DFT results

[HSE06] InScSe2 [P6_3/mmc, hexagonal], (0001) in-plane biaxial strain of +2%: mean atomic volume = 26 Å^3/atom
[HSE06] YLa2Mg [P4mm, tetragonal], (001) in-plane biaxial strain of -0.8%: mean atomic volume = 33 Å^3/atom
[MACE-MPA-0 (machine-learned potential)] CdNaCl3 [Pm-3m, cubic]: mean atomic volume = 29 Å^3/atom
[optPBE-vdW] MgSe2 [C2/m, monoclinic] (remark: doubtful: it relaxed to a cell whose proportions differ from the given one's by over 8%): mean atomic volume = 25 Å^3/atom
[LDA] Mg4Sb2O [I4/mmm]: mean atomic volume = 18 Å^3/atom
[LDA] AlTe [C2/m, monoclinic]: mean atomic volume = 30 Å^3/atom
[r2SCAN] Bi2Au3Rb2Cs [R-3m, rhombohedral]: mean atomic volume = 36 Å^3/atom
[SevenNet-0 (machine-learned potential)] Zn2Cd2SSe2Te [Cm]: mean atomic volume = 27 Å^3/atom